DFT results

[r²SCAN] Ge2PbSi (C2/m, no. 12), under uniaxial strain of +3% in the [010] direction, other dimensions fixed (remark: without LO-TO splitting): highest zone-center phonon frequency = 363 cm-1
[TM] TaNi (Cmcm): volume = 14.2 Å³/atom